DFT results

When PbSnF8 (space group Cmmm) is calculated with r2SCAN+rVV10, the ρ is 5.93 g cm⁻³ and the cohesive energy per atom is 3.74 eV/atom. When rhombohedral Bi2CuFeO6 (space group R3) is calculated with r2SCAN+U, the ρ is 8.70 g cm⁻³ and the energy above the lowest-energy combination of other phases is 40 meV/atom. When hexagonal KTa2Se4 (space group P-6m2) is calculated with DFT-PBE, the ρ is 6.58 g cm⁻³, the energy above the lowest-energy combination of other phases is -53 meV/atom, the cohesive energy per atom is 4.94 eV/atom and the electronic density of states at the Fermi level N(EF) is 0.35 per eV per atom. When monoclinic BeW2S7 (space group C2) is calculated with r2SCAN+rVV10, the ρ is 3.66 g cm⁻³, the energy above the lowest-energy combination of other phases is 331 meV/atom and the cohesive energy per atom is 4.69 eV/atom.